Computed values

Within TASK on r²SCAN geometries, InGaZnO₄ (space group R3m) with 6.25% Al substitution on the Zn sublattice (7.7×10²⁰ cm⁻³) (ordered uncharged dopants in a crystal with separate gallium and zinc layers, r2SCAN-optimized lattice of the undoped material, spin-orbit effects ignored) (remark: the same calculation in HSE06 missed its lab check) is found to have a calculated ΔE_g on doping (host-like band edges) of 0.011 eV.

Within r²SCAN+rVV10, the reaction Cl(g) → Cl(surface) on Cl adsorbed on clean Ge(100)-p(2×2) with tilted dimers, 3.1 atoms/nm² (periodic surface cell, 1.28 nm² in area) (remark: this method missed its lab check on metals) is found to have an average reaction energy from zero to this coverage of -3.57 eV.

solid Ta(C5Me5)(CH2tBu)2(NtBu) (CH2tBu has SMILES CC(C)(C)[CH2-]) (molecular crystal, space group P21/c, 4 formula units per primitive cell) was studied in rev-vdW-DF2, where its mass per unit volume equals 1.475 g/cm³ and its lattice constant along the unique axis equals 16.088 angstrom.

Within ωB97M-V//r²SCAN+rVV10 with a CCSD(T) cluster correction, the etch step (*Si)SiCl3 + HCl(g) → *SiH + SiCl4(g) (HCl breaking the last Si-Si back bond; once the site has reacted with 2 HCl) on Si(111) with a full layer of H, one on each top Si atom (periodic surface cell, 1.15 nm² in area) (remark: not checked against measurements; other bonds change too) is found to have an energy of reaction from the isolated reactants to the adsorbed products, without desorption of -0.79 eV.

polar orthorhombic (Pca21) Hf0.5Zr0.5O2 with uncompensated vacancies on 1.56% of the O sites ((001) film at 0% biaxial strain, one quasi-random Hf16Zr16O63 cell, single domain, axis 1 the long one and 3 along the polarization as counted from fluorite) was studied in r²SCAN (remark: not checked against measurements), where its piezoelectric coefficient e33 equals -1.52 C m⁻², its piezoelectric coefficient e31 equals -1.75 C m⁻², its piezoelectric coefficient e32 equals -1.62 C m⁻², its piezoelectric coefficient e15 equals -0.27 C m⁻² and its piezoelectric coefficient e24 equals 0.68 C m⁻².

Within r²SCAN, 1/2[11̄0](111) slip in cubic carborundum in F4̄3m (shuffle-set slip, in-plane biaxial strain of +2% (positive = tensile)) (remark: not checked against measurements) is found to have an unstable stacking-fault energy, relaxed only along the normal of 4201 mJ/m², a fractional slip displacement at the energy maximum, relaxed only along the plane normal of 0.5 and a theoretical shear strength from the maximum slope of the γ-surface slip path, with relaxation only perpendicular to the slip plane of 43.70 GPa.

the vapor-phase ligand metathesis of WCl₆ with Al(C₂H₅)₃ giving W(C₂H₅)Cl₅ and Al(C₂H₅)₂Cl was studied in r²SCAN-D4//ωB97X-D3(BJ) (remark: not checked against measurements), where its enthalpic barrier at 298 K from infinitely separated reactants along the singlet reaction path equals 58.7 kJ mol⁻¹.

An O atom (bonded to 1 In, 1 Ga and 1 Zn; 2.55 Å from the defect) at interstitial H (charge -1; as H on metal; nearest metals Ga at 1.6 Å, Ga at 2.4 Å, In at 2.4 Å, Zn at 2.5 Å and Zn at 3.2 Å) in amorphous In-Ga-Zn oxide (In:Ga:Zn = 1:1:2) was studied in LAK on r²SCAN geometries (remark: such values missed their lab check; a learned potential made the glass; usually not the lowest form at this charge; the sign means little, as η is near 1), where its electric quadrupole coupling constant C_Q of the O-17 nucleus equals -4.78 MHz.

Within r²SCAN-D4/SMD//B3LYP-D4, Ge-Ge scission by H2O(l) (Ge model cluster: Ge(GeH₃)₂(OH)-GeH₃) (adduct-free direct route in pure H₂O, 3 explicit waters in addition to the reactants) (remark: this method missed its lab check; no saddle was found, so a constrained structure stands in for it) is found to have a free energy of TS1 (forming Ge-O, breaking Ge-Ge) relative to isolated reactants at 25 °C of 141.9 kJ mol⁻¹.

one tungsten atom on an unsupported, defect-free monolayer of 1H-WS₂ was studied in rev-vdW-DF2 on r²SCAN+rVV10 geometries (remark: the same calculation in r2SCAN+rVV10 missed its lab check; a lower state that displaces an atom of the sheet isn't counted), where its maximum binding energy over all sites, relative to the free atom (positive = bound) equals 2.33 eV.

the reaction Cu(dmap)2* → Cu(dmap)* + dmap* on Al-terminated θ-CuAl2(001) precovered with 15.9 Al per nm² (1.83 nm² cell, dmap: 1-dimethylamino-2-propoxide) was studied in rev-vdW-DF2 (remark: the surface itself rearranges), where its d(Cu–N) at the transition state for the bond being cleaved equals 2.73 angstrom, its absolute value of the transition-state imaginary frequency, frozen slab equals 14 1/cm and its ΔE_ZPE‡ for the forward reaction equals 0.02 eV.

An O atom (bonded to 1 In, 1 Ga and 1 Zn; 2.86 Å from the defect) at an O vacancy (charge 0; the missing O was bonded to 1 In, 1 Ga and 1 Zn; nearest metals Zn at 1.5 Å, Ga at 1.7 Å, In at 2.1 Å, Ga at 2.9 Å and Zn at 3.5 Å) in amorphous In-Ga-Zn oxide (In:Ga:Zn = 2:1:1) was studied in r²SCAN (remark: such values missed their lab check; a learned potential made the glass), where its electric quadrupole coupling constant C_Q of the O-17 nucleus equals 4.60 MHz and its electric field gradient asymmetry parameter equals 0.34.

The reaction C3H9OSi* + H* → C3H10OSi at a full inhibitor layer of (dimethylamino)trimethylsilane (bound by SiMe3(NMe2) + H* → SiC3H9* + C2H7N; 2.8 per nm²) on amorphous SiO2 with 4.1 OH per nm² (1.45 nm² cell) was studied in rev-vdW-DF2//r²SCAN+rVV10 (remark: r2SCAN+rVV10 missed its lab check on layers' densities and losses; a lower path may exist; an unconfirmed saddle; one patch of a glass that a learned potential made; the slab has a lower form), where its kinetic barrier equals 1.39 eV.

a vacuum-separated ZrO₂ (110) slab containing 16 cation layers and constructed from the monoclinic structure (space group P21/c) (clean slab) was studied in r²SCAN+rVV10 (remark: not checked against measurements), where its surface stress along the 5.29 Å cell edge (tensile positive) equals -2.61 N/m, its surface stress perpendicular to the 5.29 Å cell edge (tensile positive) equals 1.56 N/m and its absolute value of the shear surface stress τ_xy with x parallel to the 5.29 Å lattice vector equals 0.26 N/m.

Within PBEsol (partly with r²SCAN force constants) + T-matrix and Boltzmann transport, a Ti atom occupying a B lattice site in c-boron nitride (+1 charge state, 1 × 10²⁰ defects per cm³, excluding phonon scattering by free carriers) (remark: the same calculation in r2SCAN missed its lab check on dopants that give free carriers; from a small supercell, whose images affect the defect strongly) is found to have a κ_lat at 300 K with the defects modeled as pure mass disorder of 412 W/(m·K).

Within transition-state theory on HSE06-D3(BJ)//r²SCAN+rVV10, thiophene adsorbed on amorphous Al₂O₃ surface with an OH density of 7.2 nm⁻² (1.11 nm² slab cell, gas phase at 10 Pa) (remark: not checked against measurements; includes a surface proton's move; one patch of a glass that a learned potential made; the slab has a lower form) is found to have a common logarithm of the fraction of sites occupied by the intact molecule at equilibrium at 250 °C, disregarding reactions of -4.2.